Computed values

dissociation Si3H8* → SiH3SiH2SiH2* + H* on the mixed Ni/Si-terminated NiSi(111) surface precovered with 1.9 dmap per nm², 1.54 nm² cell, dmap: 1-dimethylamino-2-propoxide | harmonic transition-state theory on r2SCAN+rVV10//rev-vdW-DF2 (remark: the same calculation in rev-vdW-DF2 missed its lab check on clean surfaces' barriers; an adsorbed state may be short-lived; it may split as it lands; the layer has a lower arrangement that the search missed; getting through the layer probably has a higher barrier; no saddle, as the path falls straight to the products) | log10 of the forward rate constant in s⁻¹ (200 °C) 13.0 | log10 of the forward rate constant in s⁻¹ (300 °C) 13.1 | log10 of the forward rate constant in s⁻¹ (400 °C) 13.1
HfZrO4 (Pc), Mg on Hf's site next to a vacancy of O, on the O site with 2 Hf + 1 Zr neighbours at a mean 2.11 Å, net spin 0 μB at charge +2 and 1 μB at charge +1 | r2SCAN (remark: one charge is never the lowest (negative U); one vibration describes it poorly; the host also self-traps holes; such barriers missed their lab check, and real ones can be far lower) | classical capture barrier from the configuration-coordinate curves (hole capture at charge +1) 0.80 eV
Ir(100) surface carrying 27.2 adsorbed oxygen atoms per nm², with no termination before adsorption, 1.18 nm² slab cell | r2SCAN+rVV10 (remark: a rebuilt layer, which a real surface needn't reach; from a provisional projection) | mean ICOHP of the intact back bonds to Ir before the modification (surface Ir bonded to 1 O of the added atoms) -1.40 eV | mean ICOHP of the intact back bonds to Ir after the modification (surface Ir bonded to 1 O of the added atoms) -1.43 eV
Al(CH3CH(CH2)CH3)2I on an Al-terminated D0₂₃-ZrAl3(110) slab | r2SCAN+rVV10//rev-vdW-DF2 (remark: the same calculation in rev-vdW-DF2 missed its lab check on binding energies; some starts fell apart, so it may be short-lived) | harmonic free energy of adsorption at 10 Pa (200 °C) -0.27 eV | harmonic free energy of adsorption at 10 Pa (300 °C) 0.03 eV | harmonic free energy of adsorption at 10 Pa (400 °C) 0.33 eV